| compound | space group | case | theory | remark | result |
|---|---|---|---|---|---|
| trigonal CaF6Pa | P321, trigonal | - | DFT (r2SCAN) | the magnetic order is undecided | net magnetic moment 0.1 μB/atom |
| trigonal Li2S2Zn | P3m1, trigonal | - | r2SCAN+rVV10 | - | bulk modulus 47 GPa |
| monoclinic GaNa3S3 | P2_1/c, monoclinic | - | hybrid DFT (HSE06) | - | calculated band gap 4.0 eV |
| (110) tetragonal Ge2Ti3Zr surface | I4mm, tetragonal | - | DFT (r2SCAN) | - | surface energy 1.8 J/m2 |
| rhombohedral Ga2Sm2Te | R-3m, rhombohedral | - | rev-vdW-DF2 | 4f levels left out | calculated band gap 0.0 eV |
| DyCd2 | P6/mmm | (10-11) surface | DFT (r2SCAN) | - | work function 3.7 eV |
| monoclinic SSe3Sn3 | P2_1/m, monoclinic | - | hybrid DFT (HSE06) | - | calculated band gap 1.4 eV |
| beta-CdP2 | P4_32_12, tetragonal | - | derived from AMSET without the carriers' screening of phonons (r2SCAN's bands fitted to HSE06's, with spin-orbit coupling), and from the phonons' Boltzmann equation (r2SCAN+rVV10) | - | peak figure of merit with holes at 600 K for the lattice scaled from 300 K 0.28 |
| orthorhombic NiO4Se | Cmcm, orthorhombic | - | r2SCAN+U | - | calculated band gap 3.2 eV |
| CuZn2GaTe4 | I-42m | (101) surface | r2SCAN+rVV10 | - | surface energy 0.6 J/m2 |
| zinc-blende InP | F-43m, cubic | - | hybrid DFT (HSE06) | - | net magnetic moment 0.0 μB/atom |
| orthorhombic Ca2PrRh | Cmcm, orthorhombic | - | DFT (r2SCAN) | - | volume 31 Å³/atom |
| ilmenite-type LiAsO3 | R-3 | - | hybrid DFT (HSE06) | - | lattice thermal conductivity along a at 300 K by the Boltzmann equation in HSE06 30.31 W/(m K); lattice thermal conductivity along b at 300 K by the Boltzmann equation in HSE06 30.31 W/(m K); lattice thermal conductivity along c at 300 K by the Boltzmann equation in HSE06 5.94 W/(m K); free path beyond which half of the heat is carried at 300 K by the Boltzmann equation in HSE06 56.9 nm; mean lattice thermal conductivity with one isotope of each element at 300 K by the Boltzmann equation in HSE06 22.31 W/(m K); share of the heat-carrying phonons' scattering that is by four-phonon collisions at 300 K by the Boltzmann equation in HSE06 7.0 % |
| trigonal S2Sc3Se | P-3m1, trigonal | spin-orbit: if heavy | r2SCAN with the coupling to phonons | - | Sommerfeld coefficient γ in r2SCAN, with any correction for spin-orbit coupling 13.21 mJ/(mol K²) |
| In3AsSe2S | Pmn21 | - | TASK | - | calculated excess of the least direct gap over the band gap in TASK 0.00 eV |
| orthorhombic In2Pr3Sn3 | Cmcm, orthorhombic | - | DFT (r2SCAN) | 4f moments left out | net magnetic moment 0.0 μB/atom |
| orthorhombic Bi3In2Rb3 | Cmcm, orthorhombic | - | r2SCAN+rVV10 | only rough, in a semimetal | ratio of the second-greatest to the greatest of the three principal plasma energies 0.91 |
| (001) orthorhombic BPd3 surface | Pnma, orthorhombic | - | DFT (r2SCAN) | - | surface energy 1.5 J/m2 |
| orthorhombic GaPtSm | Pnma, orthorhombic | - | DFT (r2SCAN) | - | formation energy -1.2 eV/atom |
| tetragonal BeCd4S5 | I-4, tetragonal | - | AMSET without the carriers' screening of phonons (r2SCAN's bands fitted to HSE06's, with spin-orbit coupling) | - | mobility of holes at 900 K by AMSET 4 cm²/(V s); peak power factor with holes at 900 K by AMSET 12.0 μW/(cm K²); Seebeck coefficient with 10¹⁹ holes per cm³ at 900 K by AMSET 545 μV/K; peak figure of merit with holes at 900 K for an assumed lattice 0.74; mobility of holes at 900 K by AMSET along the second-best axis 4 cm²/(V s); rate at which polar phonons scatter holes in the pure crystal at 900 K 391.8 per ps |
| TaAu3 | P4/mmm | - | G0W0@r2SCAN | - | lifetime of electrons at 2 eV by G0W0 6.2 fs; inelastic mean free path of electrons at 2 eV by G0W0 3.7 nm; inelastic mean free path of electrons at 5 eV by G0W0 1.4 nm; lifetime of holes at 2 eV by G0W0 8.1 fs; inelastic mean free path of holes at 2 eV by G0W0 4.5 nm |
| LaIrIn2 | Cmcm | (130) surface | DFT (r2SCAN) | - | surface energy 0.9 J/m2 |
| rhombohedral perovskite CuLaO3 | - | - | anisotropic Eliashberg theory in r2SCAN | - | superconducting temperature by anisotropic Eliashberg theory in r2SCAN 0.6 K |
| cubic O2Sn | Pa-3, cubic | - | a photodiode's simulation (drift-diffusion, with HSE06's gap and AMSET on r2SCAN's bands) | for evenly absorbed light, since the calculation absorbs none | photodiode bandwidth 4.30 GHz; saturation current density 2633.4 A/cm² |